DFT results

According to isotropic Eliashberg theory in PBEsol, with spin-orbit coupling, TlBi2 (P6/mmm) has an isotropic Migdal–Eliashberg critical temperature including the spin-orbit interaction of 5.5 K.

According to isotropic Eliashberg theory in PBEsol, with spin-orbit coupling, Y2InTe4 (R-3m) has an isotropic Migdal–Eliashberg critical temperature including the spin-orbit interaction of 4.5 K.

According to isotropic Eliashberg theory in PBEsol, with spin-orbit coupling, D022 TaPt3 (I4/mmm) has an isotropic Migdal–Eliashberg critical temperature including the spin-orbit interaction of 0.0 K.